* tetragonal WSi [P4/mmm, no. 123]: r2SCAN B0 257 GPa
* AgBiS2 [R-3m]: r²SCAN+rVV10 mass per unit volume 7.04 g/cm^3, energy above the convex hull of competing phases 60 meV/atom, energy of cohesion 3.24 eV atom⁻¹, D(EF) 0.31 per eV per atom; vs experimental value: AgBiS2 (matildite, P-3m1): density 6.99 g/cm³ (calculated from X-ray cell)